## Hf4SnPbAs6 (space group I-42m, tetragonal)
r2SCAN results
lowest zone-center optical phonon frequency (negative if imaginary): 34.20 cm⁻¹

## Rb2LuGaBr6 (space group R-3, rhombohedral)
WC results
lowest zone-center optical phonon frequency (negative if imaginary): 15.93 cm⁻¹

## Li2Nb2Se3S (space group P3m1, trigonal), +1.5% axial strain in the [11-20] direction
PBEsol results
lowest zone-center optical phonon frequency (negative if imaginary): 48.69 cm⁻¹

## Mn2Co3Al (space group Cmmm, orthorhombic)
HSEsol results
remark: doubtful
lowest zone-center optical phonon frequency (negative if imaginary): 53.01 cm⁻¹

## CaScZn4 (space group Pmmm, orthorhombic)
HSE06 results
lowest zone-center optical phonon frequency (negative if imaginary): 86.23 cm⁻¹

## Co2GeS4 (space group I-42m, tetragonal)
PBEsol results
lowest zone-center optical phonon frequency (negative if imaginary): 103.5 cm⁻¹

## Ga4PSb3 (space group Cm, monoclinic), -1.6% (001) biaxial strain
PBEsol results
lowest zone-center optical phonon frequency (negative if imaginary): 32.67 cm⁻¹

## SnSi3Ge4 (space group Pm, monoclinic)
PET-OMat-S (machine-learned potential) results
lowest zone-center optical phonon frequency (negative if imaginary): 67.79 cm⁻¹